Calculated properties

Formula & Symmetry & System & Theory & Ionisation energy [eV] \\
\hline
1T-HfS$_2$ & P-3m1 & 2D sheet, 3L & optB86b-vdW & 6.45 \\
GeSiO4 & Cmmm & (010) surface, 9.2 Å film & PBEsol & 7.56 \\